{"formula": "RuNi14Co", "sg": "Amm2", "xc": "r2SCAN meta-GGA", "magnetisation μ_0M [T]": 0.91, "spin polarization of the density of states at the Fermi level [%]": -71}
{"formula": "C9H18S2Te", "sg": "P21", "xc": "HSE06 hybrid DFT", "computed direct band gap [eV]": 4.16, "computed fundamental gap including spin–orbit effects [eV]": 4.10, "computed smallest direct gap including spin–orbit coupling (SOC) [eV]": 4.12}
{"formula": "ScBaSi", "sg": "P4/nmm", "xc": "r2SCAN meta-GGA", "5p-projected electron count per Ba site in the occupied bands": 6.0, "centre of gravity of the occupied Ba 5p states with respect to the Fermi energy [eV]": -14.40, "3d-projected electron count per Sc site in the occupied bands": 1.9, "centre of gravity of the occupied Sc 3d states with respect to the Fermi energy [eV]": -1.74, "3p-projected electron count per Si site in the occupied bands": 3.8, "centre of gravity of the occupied Si 3p states with respect to the Fermi energy [eV]": -2.10}
{"formula": "NiCuS2", "sg": "Cmc21", "xc": "r2SCAN meta-GGA", "mean atoms-in-molecules (AIM) basin volume for Cu [Å3]": 14.8, "mean atoms-in-molecules (AIM) basin volume for Ni [Å3]": 10.9, "mean atoms-in-molecules (AIM) basin volume for S [Å3]": 19.9}
{"formula": "Sn2Ru2La2C", "sg": "C2/m", "xc": "r2SCAN meta-GGA", "density of states at the Fermi level with spin-orbit coupling [per eV per atom]": 0.54}
{"formula": "Au2ScCa", "sg": "P4/mmm", "xc": "r2SCAN meta-GGA", "ε_2 at 3 eV excluding the intraband (Drude) term": 7.7, "ε_2 at 5 eV excluding the intraband (Drude) term": 4.8}
{"formula": "Ca2SrBa3S6", "sg": "C2/m", "xc": "r2SCAN+rVV10", "K_0 [GPa]": 52}
{"formula": "SrZnAsH", "sg": "P4/nmm", "xc": "r2SCAN meta-GGA", "1s-projected electron count per H site in the occupied bands": 1.6, "centre of gravity of the occupied H 1s states with respect to the top of the valence band [eV]": -2.70}
{"formula": "Ni2W3N", "sg": "P4132", "xc": "r2SCAN meta-GGA", "real part ε_1 of the complex permittivity for 633 nm light": 8.3, "imaginary part of the dielectric function at 633 nm": 33}
{"formula": "GaFeAg2O4", "sg": "P-3m1", "xc": "HSE06 hybrid DFT", "computed band-gap energy [eV]": 2.2}
{"formula": "BaCl2·H2O", "sg": "Pnma", "xc": "r2SCAN meta-GGA", "CBM effective mass [m₀]": 0.46}
{"formula": "Sc4RuIn3", "sg": "P4/mmm", "xc": "r2SCAN meta-GGA", "K_0 [GPa]": 84}
{"formula": "PtAgKF6", "sg": "P-31c", "xc": "r2SCAN shifted to the HSE06 gap", "RI at 589 nm (polarization ⊥ c)": 1.76, "refractive index n_c at 589 nm": 1.71}
{"formula": "RbH2I3O9", "sg": "P1", "xc": "r2SCAN meta-GGA", "nearest-neighbour bond length d(H–O) [Å]": 1.00, "nearest-neighbour bond length d(I–O) [Å]": 1.79, "nearest-neighbour bond length d(Rb–O) [Å]": 2.88}
{"formula": "C14H15ClO2S", "sg": "P-1", "xc": "HSE06 hybrid DFT", "computed band-gap energy [eV]": 4.3}
{"formula": "Ir3Ru5", "sg": "Cmmm", "xc": "r2SCAN meta-GGA", "ε_2 at 0.5 eV excluding the intraband (Drude) term": 61, "ε_2 at 0.75 eV excluding the intraband (Drude) term": 45, "ε_2 at 1 eV excluding the intraband (Drude) term": 54, "ε_2 at 1.25 eV excluding the intraband (Drude) term": 49, "ε_2 at 1.5 eV excluding the intraband (Drude) term": 47, "ε_2 at 2 eV excluding the intraband (Drude) term": 43}
{"formula": "SrHf4P6O24", "sg": "R-3", "xc": "r2SCAN meta-GGA", "avg. Bader charge (Sr) [e]": 1.73, "avg. Bader charge (Hf) [e]": 2.86, "avg. Bader charge (P) [e]": 3.92, "avg. Bader charge (O) [e]": -1.53}
{"formula": "Ra4SeS3", "sg": "Cmmm", "xc": "HSE06 hybrid DFT", "computed band-gap energy [eV]": 3.2}
{"formula": "GaZn2Au2Ca", "sg": "P-3m1", "xc": "r2SCAN meta-GGA", "4p-projected electron count per Ga site in the occupied bands": 3.0, "centre of gravity of the occupied Ga 4p states with respect to the Fermi energy [eV]": -3.65}
{"formula": "SnB2S4", "sg": "Cccm", "xc": "r2SCAN shifted to the HSE06 gap", "refractive index at 589 nm for light polarized along a": 2.88, "refractive index at 589 nm for light polarized along b": 3.07, "refractive index n_c at 589 nm": 3.02}
{"formula": "Au4AgPt", "sg": "Cmc21", "xc": "r2SCAN meta-GGA", "avg. Bader charge (Pt) [e]": -0.18, "avg. Bader charge (Ag) [e]": 0.28, "avg. Bader charge (Au) [e]": -0.03}
{"formula": "HfPd3Rb2S6", "sg": "Fmmm", "xc": "r2SCAN meta-GGA", "E_hull [meV per atom]": 0.0, "cohesive energy [eV/atom]": 4.32, "crystal density [g/cc]": 4.85, "spin-orbit-corrected formation energy per atom [eV/atom]": -1.165}
{"formula": "GaMg2SbO6", "sg": "R3", "xc": "r2SCAN meta-GGA", "modulus of elasticity in shear [GPa]": 96.8, "modulus of elasticity [GPa]": 247, "ν": 0.28, "crystal density [g/cc]": 5.38, "hydrostatic bulk modulus [GPa]": 184, "universal anisotropy index A^U": 0.19}
{"formula": "KNaWBr6", "sg": "P-31c", "xc": "r2SCAN+U+rVV10", "enthalpy of formation [eV/atom]": -1.1}
{"formula": "Au14CuPd", "sg": "P4/mmm", "xc": "r2SCAN meta-GGA", "resistivity–mean free path product along the worst axis [×10⁻¹⁶ Ω m²]": 11.3}
{"formula": "SnNiCe", "sg": "Pnma", "xc": "r2SCAN meta-GGA", "N_5d(E_F) of Ce in states/(eV·Ce atom)": 0.61, "N_4f(E_F) of Ce in states/(eV·Ce atom)": 1.33, "N_3d(E_F) of Ni in states/(eV·Ni atom)": 0.56, "N_5s(E_F) of Sn in states/(eV·Sn atom)": 0.020, "N_5p(E_F) of Sn in states/(eV·Sn atom)": 0.49}
{"formula": "Ag5Pt6", "sg": "C2/m", "xc": "r2SCAN meta-GGA", "DOS(E_F) [per eV per atom]": 0.62}
{"formula": "ZrBi2CaO6", "sg": "R3", "xc": "r2SCAN meta-GGA", "V/N [Å³ per atom]": 15}
{"formula": "BiSeBr (bismuth selenobromide)", "sg": "Pnma", "xc": "HSE06 hybrid DFT", "computed band-gap energy [eV]": 2.2, "experimental value": "optical gap 1.54 eV (light polarised E perpendicular to c)"}
{"formula": "AgAlSe2 (silver aluminum selenide)", "sg": "P3m1", "xc": "r2SCAN meta-GGA", "modulus of elasticity in shear [GPa]": 24.9, "modulus of elasticity [GPa]": 66.7, "ν": 0.34, "crystal density [g/cc]": 5.68, "hydrostatic bulk modulus [GPa]": 69.0, "universal anisotropy index A^U": 1.4, "experimental value": "AgAlSe2 (chalcopyrite, I-42d): density 5.07 g/cm³ (X-ray)"}
{"formula": "Cu2AgFrCl4", "sg": "I222", "xc": "r2SCAN+rVV10", "n-type DOS effective mass [m₀]": 0.58, "effective density of states for electrons at T = 300 K [cm^-3]": 1.1e+19, "energy separation between the two lowest conduction bands [eV]": 1.31, "hole effective mass [m₀]": 2.7, "hole DOS mass m_dh [m₀]": 2.6, "valence band effective density of states N_v at 300 K [cm^-3]": 1e+20}
{"formula": "Cu2AmO10P2", "sg": "C2/m", "xc": "r2SCAN meta-GGA", "enthalpy of formation [eV/atom]": -1.9}